Calculated properties

[PBE] Zn3Si2GeN6 in P31m, In substituting for Si, 1 in 6: substitution energy = 2.4 eV